{"compound": "Co3Mn2Al2Ni", "space_group": "P-4m2", "method": "PET-OMat-S (machine-learned potential)", "bulk modulus K [GPa]": 188}